Computed values

When a surface O atom (bonded to 3 Zr, and to Hf of the adsorbate; 1.0 Å below the adsorbate-free surface's top heavy atom; one of 2 alike) beside the adsorbed product of the step O-H* + O-Hf(NEtMe)3* → (O)2Hf(NEtMe)2* + HNEtMe (earlier: Hf(NEtMe)4 binds at O-H and loses NEtMe as HNEtMe) on surface-hydroxylated m-ZrO2(-111) (4.5 OH_br/nm²) (at a coverage of 0.75/nm²) is calculated with r²SCAN on r²SCAN+rVV10 geometries (remark: the product may have lower forms), the Bader charge on O in the ground state is -1.36 e, the net Bader charge of the core-ionized oxygen atom, core-hole charge included is -0.84 e and the max–min spread in initial-state O 1s chemical shifts among like atoms is 0.18 eV.
When Nb on the Hf site next to a missing Hf atom in monoclinic HfO2 (charge -3, atom: O with 1 Nb at 1.85 Å and 1 Hf at 2.02 Å, 1.9 Å from the defect) is calculated with r²SCAN, the ground-state Bader charge of O is -1.10 e and the Δq_Bader(O) relative to the pristine bulk is 0.19 e.
We ran r²SCAN on r²SCAN+rVV10 geometries on a surface O atom (bonded to Al, and to W of the adsorbate; 1.4 Å above the adsorbate-free surface's top heavy atom) beside reacted WOCl4 (split into Cl2OW (on Al and O) and 2 × Cl (on Al)) on bare α-Al2O3(0001) (coverage 0.73 per nm²) (remark: other products may be lower; less sure, as electrons probably drifted into a level that the hole pulls down) and found that its net Bader charge of the core-ionized oxygen atom, core-hole charge included is -0.70 e.
When Al on the La site next to Ge on the La site in hexagonal La2O3 (charge state -3) is calculated with r²SCAN, the Bader charge of one O atom 3.0 Å from the defect center (higher value of the 2 types at that distance) is -1.38 e, the QTAIM charge of a single O atom 3.3 Å away from the defect centre is -1.39 e, the O Bader charge (mean of 2 atoms, 3.6 Å from defect centre) is -1.35 e, the O QTAIM charge (single atom, 3.7 Å from the defect centre, lower-valued of 2 site types there) is -1.53 e, the Bader charge of one O atom 3.7 Å from the defect center (higher value of the 2 types at that distance) is -1.40 e and the QTAIM charge of a single O atom 4.1 Å away from the defect centre is -1.37 e.
When an O atom (in O3; bonded to O, and to Cl of the surface) of reacted O3 (turned into ClO3 (with Cl from the slab, on Si)) on α-cristobalite SiO2(101) with 4.9 Cl per nm² (coverage 0.61 per nm²) is calculated with r²SCAN on r²SCAN+rVV10 geometries (remark: other products may be lower; less sure, as electrons probably drifted into a level that the hole pulls down), the net Bader charge of the core-ionized oxygen atom, core-hole charge included is -0.06 e and the screening electrons gained by the adsorbate with the core hole (Bader count, which overstates charge transfer) is 0.58.